Calculated properties

| formula | space group | functional | result |
|---|---|---|---|
| Li2TeBr4I2 | I4/m, #87 | HSE06 | E_form -0.83 eV per atom |
| VTiS3Se | P3m1 | r2SCAN+D3(BJ) | lowest ω_opt(Γ) (< 0 if imaginary) 37.59 1/cm |